Calculations on MgSr2Te3 [P-3m1] (P3m1 order with 17% unlike pairs) with AM05 (remark: doubtful: it includes the strain energy of another functional's geometry) yield a heat of formation of -1.46 eV per atom.